Q: What does r²SCAN+rVV10 give for a vacuum-separated ZrO2 (111) slab containing 5 cation planes and constructed from the cubic structure (space group Fm-3m) (1 HF(ads) per side per cell, cell area 45 Å²) (remark: not checked against measurements; the film left that phase as it relaxed, and what it became depends on the search; sensitive to the arrangement of H; the k-mesh can miss a band edge)?
A: The energy from the valence band maximum to the vacuum level (average of both surfaces) is 7.52 eV, the depth of the conduction band minimum below the vacuum level, averaged over both faces is 2.95 eV and the calculated energy gap (counting any surface states) is 4.58 eV.